Formula	Symmetry	Case	Functional	Result
K2As2SnS6	P-3, No. 147	same cell size and shape as Tl2As2SnS6	PBE	⟨d_NN⟩ 2.489 Å; avg. NN distance at the K site (7 neighbors) 3.381 Å
K2Na2V2O7 (potassium sodium vanadium oxide)	P63/mmc, No. 194	-	PBE+U	ΔE_f -2.2 eV atom⁻¹